Calculations on the band of the rock of CH3 bonded to Si (4 modes per cell) at the reacting site after the step O-H* + SiMe2(NMe2)2 → O-SiMe2(NMe2)* + HNMe2 on hydroxylated α-Al₂O₃(0001) with a bridging OH density of 15.3 nm⁻² (slab model with a cell area of 1.4 nm²) with DFT (PBEsol) (remark: not checked against measurements; the product may have lower forms) yield an I_IR per cell (E ⊥ surface) of 17 km/mol.

With rev-vdW-DF2//r²SCAN+rVV10, we obtain for the reaction Zr* + 4 F* + 2 HNMe2(g) → Zr vacancy + ZrF2(NMe2)2(g) + 2 HF(g) at a top Zr atom (originally bonded to 6 F) on amorphous ZrF₄ (a-ZrF₄) (in-plane supercell area: 1.39 nm2) (remark: r2SCAN+rVV10 missed its lab check on which materials etch; one site of one small amorphous model) an overall ΔE per removed atom of 4.61 eV.

With r²SCAN ΔSCF, we obtain for an O atom (neighbours Ga at 1.85 Å (which has 4 O), Zn at 1.92 Å (3 O), In at 2.05 Å (5 O), Zn at 2.49 Å (6 O); 2.87 Å from the defect) at an O vacancy holding one H (charge +1; as H on metal; the missing O was bonded to 1 In and 2 Zn; nearest metals Zn at 1.9 Å, Zn at 2.0 Å, In at 2.1 Å, In at 3.3 Å and Ga at 3.4 Å) in a-InGaZnO (In:Ga:Zn = 3:1:2) (remark: not checked against measurements; a learned potential made the glass; without the cell's charged background, about 0.2 eV higher per unit of positive charge) an O 1s chemical shift in binding energy, referenced to the average of all O sites in the defect-free film of 0.59 eV.

With transition-state theory on r²SCAN+rVV10, we obtain for the ligand transfer F* + HBr → Br* + HF, which hands Br to a top Al atom (originally bonded to 4 F and 2 O) on amorphous AlOF (1.39 nm² cell) (remark: this method missed its lab check on barriers; a higher saddle may lie on the way; one site of one small amorphous model; the barrier may be largely the molecule's release from another site; the products lie above the transition state; the starting site has a lower form) a log10 of the rate per vacant site in s⁻¹ for barrier crossing from the gas phase, 1 Torr and 150 °C of -1.0, a log10 of the rate per vacant site in s⁻¹ for barrier crossing from the gas phase, 1 Torr and 250 °C of -0.4, a log10 of the rate per vacant site in s⁻¹ for barrier crossing from the gas phase, 1 Torr and 350 °C of 0.0, a lg(k/s⁻¹) at 150 °C, reactant already adsorbed of 2.5, a lg(k/s⁻¹) at 250 °C, reactant already adsorbed of 4.3 and a lg(k/s⁻¹) at 350 °C, reactant already adsorbed of 5.6.